DFT results

At the DFT-HSE06 level, a substitutional B impurity at the C site (BC) in 3C-SiC (lowest-energy configuration for each charge state) (remark: not checked against measurements) shows a relaxation volume ΔV_rel of the 0 charge state of 4.8 Å^3, a slope of the defect formation energy versus biaxial strain in the (001) plane (tensile positive) for charge state 0 of -93 meV/%, a lowest slope of formation energy vs. tensile strain among defect orientations, uniaxial stress along [110], charge 0 of -74 meV/% and a strain sensitivity of the defect formation energy under [110] uniaxial tensile stress, signed maximum over orientations (q = 0) of -25 meV/%.